{"formula": "the reaction cyclo[CH2CH2CHCHCH]* → CpH* + H* on Ru(10-15)", "xc": "rev-vdW-DF2", "remark": "this method missed its lab check", "activation barrier from the adsorbed reactant [eV]": 0.15}
{"formula": "the reaction SiH2Cl* → SiHCl* + H* on Mo/Si-terminated tetragonal MoSi2(110)", "xc": "optB88-vdW//rev-vdW-DF2", "remark": "the same calculation in rev-vdW-DF2 missed its lab check", "activation barrier from the adsorbed reactant [eV]": 0.27}
{"formula": "elementary step CH3OH* + * → CH2OH* + H* on Mo(111)", "xc": "r2SCAN+rVV10//rev-vdW-DF2", "remark": "the same calculation in rev-vdW-DF2 missed its lab check", "activation barrier from the adsorbed reactant [eV]": 0.86, "energy of the transition state relative to the gas-phase reactant [eV]": -0.17}
{"formula": "elementary step CCHCHCCHCHCHCO* + * → CHCHCHCCHCHC* + CO* on Rh(211)", "xc": "r2SCAN+rVV10//rev-vdW-DF2", "remark": "the same calculation in rev-vdW-DF2 missed its lab check; the slab's lower magnetic state isn't used", "activation barrier from the adsorbed reactant [eV]": 0.33}